First-principles data

formula	symmetry	functional	result
Ca₃Ni₆RuB₂	R3̄m	DFT (r2SCAN)	Ca 3d projected DOS at the Fermi level (states/eV per Ca atom) 0.28; Ni 3d projected DOS at the Fermi level (states/eV per Ni atom) 0.63; Ru 4d projected DOS at the Fermi level (states/eV per Ru atom) 2.20; B 2p projected DOS at the Fermi level (states/eV per B atom) 0.30
MnNi₅Ge	P4/mmm	DFT (r2SCAN)	Mn 3d projected DOS at the Fermi level (states/eV per Mn atom) 0.28; Ni 3d projected DOS at the Fermi level (states/eV per Ni atom) 0.77; Ge 4s projected DOS at the Fermi level (states/eV per Ge atom) 0.057; Ge 4p projected DOS at the Fermi level (states/eV per Ge atom) 0.20
PtAuSn₆	C2/m	DFT (r2SCAN)	Pt 5d projected DOS at the Fermi level (states/eV per Pt atom) 0.12; Au 5d projected DOS at the Fermi level (states/eV per Au atom) 0.048; Sn 5s projected DOS at the Fermi level (states/eV per Sn atom) 0.050; Sn 5p projected DOS at the Fermi level (states/eV per Sn atom) 0.55
HfPdCu	P4/nmm	DFT (r2SCAN)	Hf 5d projected DOS at the Fermi level (states/eV per Hf atom) 0.49; Pd 4d projected DOS at the Fermi level (states/eV per Pd atom) 0.096; Cu 3d projected DOS at the Fermi level (states/eV per Cu atom) 0.045
Zr₂TiPt	P4/mmm	DFT (r2SCAN)	Zr 4d projected DOS at the Fermi level (states/eV per Zr atom) 0.88; Ti 3d projected DOS at the Fermi level (states/eV per Ti atom) 0.63; Pt 5d projected DOS at the Fermi level (states/eV per Pt atom) 0.25
Rh₂FeGa	P4/mmm	DFT (r2SCAN)	Rh 4d projected DOS at the Fermi level (states/eV per Rh atom) 0.36; Fe 3d projected DOS at the Fermi level (states/eV per Fe atom) 0.38; Ga 4s projected DOS at the Fermi level (states/eV per Ga atom) 0.006; Ga 4p projected DOS at the Fermi level (states/eV per Ga atom) 0.066
Dy12Re5C15	P-62m	DFT (r2SCAN)	Dy 5d projected DOS at the Fermi level (states/eV per Dy atom) 0.40; Re 5d projected DOS at the Fermi level (states/eV per Re atom) 0.34; C 2p projected DOS at the Fermi level (states/eV per C atom) 0.10
CuSnSbTe₃	P2₁/m	r2SCAN+rVV10	Cu 3d projected DOS at the Fermi level (states/eV per Cu atom) 0.20; Sn 5s projected DOS at the Fermi level (states/eV per Sn atom) 0.017; Sn 5p projected DOS at the Fermi level (states/eV per Sn atom) 0.36; Sb 5s projected DOS at the Fermi level (states/eV per Sb atom) 0.010; Sb 5p projected DOS at the Fermi level (states/eV per Sb atom) 0.36; Te 5s projected DOS at the Fermi level (states/eV per Te atom) 0.022
Zr₄InSi	P4/mcc	DFT (r2SCAN)	Zr 4d projected DOS at the Fermi level (states/eV per Zr atom) 0.94; In 5s projected DOS at the Fermi level (states/eV per In atom) 0.022; In 5p projected DOS at the Fermi level (states/eV per In atom) 0.37; Si 3p projected DOS at the Fermi level (states/eV per Si atom) 0.14
Zr₆RhGe₂	P6̄2m	DFT (r2SCAN)	Zr 4d projected DOS at the Fermi level (states/eV per Zr atom) 1.31; Rh 4d projected DOS at the Fermi level (states/eV per Rh atom) 0.52; Ge 4s projected DOS at the Fermi level (states/eV per Ge atom) 0.014; Ge 4p projected DOS at the Fermi level (states/eV per Ge atom) 0.33
Na₂Sc₂Bi₂O	I4/mmm	DFT (r2SCAN)	Sc 3d projected DOS at the Fermi level (states/eV per Sc atom) 0.063; Bi 6s projected DOS at the Fermi level (states/eV per Bi atom) 0.001; Bi 6p projected DOS at the Fermi level (states/eV per Bi atom) 0.10; O 2p projected DOS at the Fermi level (states/eV per O atom) 0.010
GdY₃Au₄	Pm	DFT (r2SCAN)	Gd 5d projected DOS at the Fermi level (states/eV per Gd atom) 0.93; Gd 4f projected DOS at the Fermi level (states/eV per Gd atom) 0.075; Y 4d projected DOS at the Fermi level (states/eV per Y atom) 0.96; Au 5d projected DOS at the Fermi level (states/eV per Au atom) 0.053
Ca₂MgPd₅Ga₂	P4/mbm	DFT (r2SCAN)	Ca 3d projected DOS at the Fermi level (states/eV per Ca atom) 0.26; Pd 4d projected DOS at the Fermi level (states/eV per Pd atom) 0.20; Ga 4s projected DOS at the Fermi level (states/eV per Ga atom) 0.11; Ga 4p projected DOS at the Fermi level (states/eV per Ga atom) 0.44
AmMg3P3	P63/mmc	DFT (r2SCAN)	Am 6d projected DOS at the Fermi level (states/eV per Am atom) 0.13; Am 5f projected DOS at the Fermi level (states/eV per Am atom) 1.81; P 3p projected DOS at the Fermi level (states/eV per P atom) 0.32
SrAlSi	P6̄m2	DFT (r2SCAN)	Sr 4d projected DOS at the Fermi level (states/eV per Sr atom) 0.64; Al 3p projected DOS at the Fermi level (states/eV per Al atom) 0.28; Si 3p projected DOS at the Fermi level (states/eV per Si atom) 0.17
Ca5Mg4In	P4/mmm	DFT (r2SCAN)	Ca 3d projected DOS at the Fermi level (states/eV per Ca atom) 0.74; In 5s projected DOS at the Fermi level (states/eV per In atom) 0.040; In 5p projected DOS at the Fermi level (states/eV per In atom) 0.61
Th2Pt4BeSi3	P-4m2	DFT (r2SCAN)	Th 6d projected DOS at the Fermi level (states/eV per Th atom) 0.67; Th 5f projected DOS at the Fermi level (states/eV per Th atom) 0.22; Pt 5d projected DOS at the Fermi level (states/eV per Pt atom) 0.34; Si 3p projected DOS at the Fermi level (states/eV per Si atom) 0.35
Y₃Ag₂Zn₉	Immm	DFT (r2SCAN)	Y 4d projected DOS at the Fermi level (states/eV per Y atom) 1.14; Ag 4d projected DOS at the Fermi level (states/eV per Ag atom) 0.044; Zn 3d projected DOS at the Fermi level (states/eV per Zn atom) 0.009
PaC₂	I4/mmm	DFT (r2SCAN)	Pa 6d projected DOS at the Fermi level (states/eV per Pa atom) 0.38; Pa 5f projected DOS at the Fermi level (states/eV per Pa atom) 1.39; C 2p projected DOS at the Fermi level (states/eV per C atom) 0.29
NbWRhIr	I4̄m2	DFT (r2SCAN)	Nb 4d projected DOS at the Fermi level (states/eV per Nb atom) 0.77; W 5d projected DOS at the Fermi level (states/eV per W atom) 0.85; Rh 4d projected DOS at the Fermi level (states/eV per Rh atom) 0.33; Ir 5d projected DOS at the Fermi level (states/eV per Ir atom) 0.40
Y₃AgZn₈	R3m	DFT (r2SCAN)	Y 4d projected DOS at the Fermi level (states/eV per Y atom) 0.97; Ag 4d projected DOS at the Fermi level (states/eV per Ag atom) 0.048; Zn 3d projected DOS at the Fermi level (states/eV per Zn atom) 0.011
Sc₄SnC₂Sb	P6̄m2	DFT (r2SCAN)	Sc 3d projected DOS at the Fermi level (states/eV per Sc atom) 0.60; Sn 5s projected DOS at the Fermi level (states/eV per Sn atom) 0.029; Sn 5p projected DOS at the Fermi level (states/eV per Sn atom) 0.31; C 2p projected DOS at the Fermi level (states/eV per C atom) 0.017; Sb 5s projected DOS at the Fermi level (states/eV per Sb atom) 0.012; Sb 5p projected DOS at the Fermi level (states/eV per Sb atom) 0.27
CeYbAl₂O₆	Imm2	r2SCAN+U	Ce 5d projected DOS at the Fermi level (states/eV per Ce atom) 0.011; Ce 4f projected DOS at the Fermi level (states/eV per Ce atom) 4.51; Yb 5d projected DOS at the Fermi level (states/eV per Yb atom) 0.025; Yb 4f projected DOS at the Fermi level (states/eV per Yb atom) 4.45; Al 3p projected DOS at the Fermi level (states/eV per Al atom) 0.003; O 2p projected DOS at the Fermi level (states/eV per O atom) 0.045
Sr2CaSbO6	P21/c	DFT (r2SCAN)	Sr 4d projected DOS at the Fermi level (states/eV per Sr atom) 0.050; Ca 3d projected DOS at the Fermi level (states/eV per Ca atom) 0.031; Sb 5s projected DOS at the Fermi level (states/eV per Sb atom) 0.001; Sb 5p projected DOS at the Fermi level (states/eV per Sb atom) 0.003; O 2p projected DOS at the Fermi level (states/eV per O atom) 0.70
CaLaAg₄	Imm2	DFT (r2SCAN)	Ca 3d projected DOS at the Fermi level (states/eV per Ca atom) 0.44; La 5d projected DOS at the Fermi level (states/eV per La atom) 1.37; La 4f projected DOS at the Fermi level (states/eV per La atom) 0.14; Ag 4d projected DOS at the Fermi level (states/eV per Ag atom) 0.033
Sc₂ZnSe	Cmcm	DFT (r2SCAN)	Sc 3d projected DOS at the Fermi level (states/eV per Sc atom) 1.03; Zn 3d projected DOS at the Fermi level (states/eV per Zn atom) 0.025; Se 4p projected DOS at the Fermi level (states/eV per Se atom) 0.050
Cr₅Rh₆Sb	C2/m	DFT (r2SCAN)	Cr 3d projected DOS at the Fermi level (states/eV per Cr atom) 0.77; Rh 4d projected DOS at the Fermi level (states/eV per Rh atom) 0.58; Sb 5s projected DOS at the Fermi level (states/eV per Sb atom) 0.027; Sb 5p projected DOS at the Fermi level (states/eV per Sb atom) 0.15
W₂RhB₂	Immm	DFT (r2SCAN)	W 5d projected DOS at the Fermi level (states/eV per W atom) 0.47; Rh 4d projected DOS at the Fermi level (states/eV per Rh atom) 0.49; B 2p projected DOS at the Fermi level (states/eV per B atom) 0.072
Ti₂Rh₂In₃	R3̄m	DFT (r2SCAN)	Ti 3d projected DOS at the Fermi level (states/eV per Ti atom) 0.76; Rh 4d projected DOS at the Fermi level (states/eV per Rh atom) 0.35; In 5s projected DOS at the Fermi level (states/eV per In atom) 0.11; In 5p projected DOS at the Fermi level (states/eV per In atom) 0.22
ScMgIr₄	F4̄3m	DFT (r2SCAN)	Sc 3d projected DOS at the Fermi level (states/eV per Sc atom) 0.48; Ir 5d projected DOS at the Fermi level (states/eV per Ir atom) 1.07
MgV₆O₁₅	Cm	r2SCAN+U	V 3d projected DOS at the Fermi level (states/eV per V atom) 0.14; O 2p projected DOS at the Fermi level (states/eV per O atom) 0.016
Mg₅Ag₂	Ibam	DFT (r2SCAN)	Ag 4d projected DOS at the Fermi level (states/eV per Ag atom) 0.023